Computed values

Formula, Symmetry, System, Method, Result, expt.
Ta-Pd compound TaPd, P4/mmm, -, SevenNet-l3i5 (machine-learned potential), cell volume per atom 16 Å^3/atom, -
cadmium mercury zinc selenide (CdHgZn2Se4), P-42m, -, DFT-HSE06, computed band gap E_g 1.3 eV, -
lanthanum indium silicide (La2InSi2), Immm, -, PET-MAD-S 1.6 (machine-learned potential), bulk elastic modulus 55 GPa, -
zinc-blende gallium mononitride, F-43m, biaxially strained by -0.8% in the (001) plane, DFT-HSE06, computed band gap E_g 3.0 eV, "unstrained GaN (cubic, F-43m): band gap 3.3 eV"
tungsten monohydride, P63/mmc, -, DFT-r2SCAN, density of states within about 0.4 eV of the Fermi energy 0.349 states/eV per atom, -
Ru-Al compound RuAl5, Pmmm, -, DFT-r2SCAN, density of states within about 0.2 eV of the Fermi energy 0.380 states/eV per atom, -
Li-Zr compound LiZr3, Cmcm, -, DFT-r2SCAN, θ_D^el 230.9 K, -
indium gallium aluminum phosphide (InGa2Al2P5), I-4m2, -, DFT-PBEsol, electron band mass 0.29 mₑ, -
D022 TaNi3, I4/mmm, -, HISS, lowest zone-center optical phonon frequency (negative if imaginary) 167.5 1/cm, -
tungsten digermanide, I4/mmm, -, DFT-HSE06, computed band gap E_g 0.0 eV, -
MgLaCu2Al, I-4m2, -, HSEsol, cell volume per atom 20 Å^3/atom, -
yttrium boride (Y2B), R-3m, lattice fixed to that of Y2C, rev-vdW-DF2, lowest zone-center optical phonon frequency (negative if imaginary) 111.8 1/cm, -